Simulation summary

GW (G0W0 from PBE) gives rock-salt magnesium sulfide (-0.5% [001] uniaxial strain) a theoretical band gap Eg of 4.22 eV.